Calculated properties

Crystal	Space group	System	Functional	Remark	Total spin moment per cell [Bohr magnetons]	max. atomic spin moment m_s [Bohr magnetons]
NaBiSSe	R3m	neutral bismuth-on-selenium antisite defect (Bi_Se), 28-atom cell	DFT-PBEsol	-	0.932	0.202
ordered Ge₀.₂₅Si₀.₇₅O₂	C2/m	silicon-site boron (B_Si) (site 2 of 2), 1 in 9	DFT-PBEsol	doubtful	0.469	0.129
InGa₂AlO₆	R3	neutral indium vacancy defect (Vac_In), 40-atom cell	r²SCAN+rVV10	-	3	0.504
M'-type yttrium tantalate	-	oxygen-site nitrogen (N_O) (3-fold site), 3.12% N	DFT (LDA)	-	1	0.640